Simulation summary

Q: What does r2SCAN meta-GGA give for Mg₃Hf₂In₃ [#47]?
A: The shortest Hf–In bond length is 3.05 angstrom, the shortest Mg–Mg bond length is 3.05 angstrom and the shortest Mg–In bond length is 3.07 angstrom.

Q: What does r2SCAN meta-GGA give for Sc₆Ni₅Pd [#65]?
A: The shortest Sc–Ni bond length is 2.70 angstrom and the shortest Sc–Pd bond length is 2.77 angstrom.

Task: estimate the r2SCAN meta-GGA result for Rh₄Cu₃Sb [#139].
Answer: shortest Rh–Cu bond length 2.55 angstrom and shortest Rh–Sb bond length 2.63 angstrom

Q: What does r2SCAN meta-GGA give for K₂AgAuH₆ [#139]?
A: The shortest Au–H bond length is 1.66 angstrom, the shortest Ag–H bond length is 1.71 angstrom and the shortest K–H bond length is 2.89 angstrom.

Task: estimate the r²SCAN+rVV10 result for PbHgIn₂I₄ [#12].
Answer: shortest Pb–I bond length 3.20 angstrom and shortest Hg–In bond length 3.23 angstrom

Q: What does r²SCAN+rVV10 give for AuBr₃ [#14]?
A: The shortest Au–Br bond length is 2.42 angstrom.

Task: estimate the r2SCAN meta-GGA result for Rh₂Zn₂Si [#127].
Answer: shortest Rh–Si bond length 2.28 angstrom and shortest Zn–Zn bond length 2.57 angstrom

Task: estimate the r²SCAN+rVV10 result for C₁₇H₁₄FIO₂S [#2].
Answer: shortest C–H bond length 1.08 angstrom, shortest C–F bond length 1.35 angstrom, shortest C–O bond length 1.36 angstrom, shortest C–C bond length 1.38 angstrom, shortest O–S bond length 1.50 angstrom and shortest C–I bond length 2.11 angstrom